First-principles data

1. InGaZnO4 (amorphous), O atom (bonded to 2 Ga and 1 Zn at 1.82 to 2.06 Å), defect-free, melt-quenched sample 4: HSE06 on r2SCAN geometries (remark: such values missed their lab check; a learned potential made the glass) ¹⁷O QCC (C_Q) 5.00 MHz
2. amorphous gallium zinc oxide with an atomic Ga:Zn ratio of 1:1, O atom (bonded to 2 Ga and 2 Zn at 1.86 to 2.22 Å), defect-free, melt-quenched sample 2: HSE06 on r2SCAN geometries (remark: such values missed their lab check; a learned potential made the glass) ¹⁷O QCC (C_Q) -3.55 MHz
3. In-Ga-Zn oxide (amorphous, 2:1:2 metal atomic ratio), O atom (bonded to 1 In, 1 Ga and 2 Zn at 1.88 to 2.16 Å), defect-free, melt-quenched sample 4: LAK on r2SCAN geometries (remark: such values missed their lab check; a learned potential made the glass) ¹⁷O QCC (C_Q) 1.76 MHz
4. amorphous In-Ga-Zn oxide (In:Ga:Zn = 1:3:2), O atom (bonded to 2 Ga and 2 Zn; 3.12 Å from the defect) at an O vacancy holding one H (charge +1; as H on metal; the missing O was bonded to 1 In and 3 Ga; nearest metals Ga at 1.6 Å, Ga at 2.3 Å, In at 2.4 Å, Ga at 2.5 Å and Ga at 3.1 Å): r²SCAN (remark: such values missed their lab check; a learned potential made the glass) ¹⁷O QCC (C_Q) 3.87 MHz, EFG tensor asymmetry 0.26